crystal; symmetry; case; theory; remark; result
HfS2Br2; P-1, triclinic; -; HSE06+D3; -; mean atomic volume 26.6 Å³/atom
TiPtSe3Te; P3m1, trigonal; -; vdW-DF2; -; average DOS within approximately ±0.2 eV of the Fermi level 0.533 states/eV per atom
Sr2Ga2Al2Te5S3; P1; -; PET-MAD-S 1.6 (machine-learned potential); -; mean atomic volume 30.0 Å³/atom
LaPdSi; P-6m2, hexagonal; -1.2% [1-100] uniaxial strain; r²SCAN; -; "a 4.208 Å; lattice constant c 4.360 Å; crystal density 6.729 g/cm3; mean nearest-neighbour distance 2.701 Å; distance from lanthanum to the closest atom in its first coordination shell 3.244 Å; d_max from La to its first coordination shell 3.287 Å"
NbTe2Br2; P-1, triclinic; biaxially strained by +4.5% in the (001) plane, cell otherwise fixed; PET-OMat-S+D3(BJ) (machine-learned potential); without LO-TO splitting; highest optical phonon frequency at Γ 248 cm^-1
Sc3AlN4; Pm-3m, cubic; -0.75% [001] uniaxial strain; B3LYP; -; theoretical band-gap energy 1.87 eV
In2Al2PBi3; R3m, rhombohedral; -; GAM; -; formation enthalpy 0.39 eV/atom
Sc2InGaN4; P3m1, trigonal; -0.8% [0001] uniaxial strain; PBEsol; -; "E_strained − E_unstrained 0.264 meV/atom; uniaxial stress σ (positive in tension) -0.615 GPa"
Au2NiGa; P4/mmm, tetragonal; in the Ir2NiGa lattice; PBEsol+SOC; -; "average DOS within approximately ±0.2 eV of the Fermi level 0.365 states/eV per atom; maximum local spin moment 0.000 μ_B"
YIn4As5; I-4m2, tetragonal; -; PBEsol; -; wavenumber of the lowest-lying optical phonon at the Brillouin zone centre (negative if imaginary) 22.62 cm^-1
Au2HgGeTe4; I-42m; -; r²SCAN; -; "a 6.395 Å; lattice constant c 12.40 Å; crystal density 7.715 g/cm3; mean nearest-neighbour distance 2.700 Å; distance from tellurium to the closest atom in its first coordination shell 2.656 Å; d_max from Te to its first coordination shell 2.881 Å"
In2GaTe2Se; P-3m1, trigonal; biaxially strained by +3% in the (11-20) plane; HSE06; doubtful; average DOS within approximately ±0.2 eV of the Fermi level 0.412 states/eV per atom
TiMoReS6; Cm, monoclinic; at 4.5 GPa; r2SCAN+rVV10; -; theoretical band-gap energy 0.00 eV
HfZrTiS6; P312, trigonal; -; LDA; -; mean atomic volume 19.8 Å³/atom
InGa2PAs2; I-4m2, tetragonal; -; PET-OMat-S (machine-learned potential); -; "elastic stiffness constant C44 43.47 GPa; VRH Poisson's ratio 0.262; estimated Vickers hardness (empirical correlation) 5.086 GPa; longitudinal acoustic velocity (polycrystalline average) 4.620 km/s; transverse acoustic velocity vT in polycrystalline form 2.623 km/s; Debye temperature (elastic) 298.5 K"
K2Li2PtO4; C2/m, monoclinic; -; r²SCAN; -; "wavenumber of the lowest-lying optical phonon at the Brillouin zone centre (negative if imaginary) 90.96 cm^-1; average ε∞ 4.120; direction-averaged n(0) 2.030"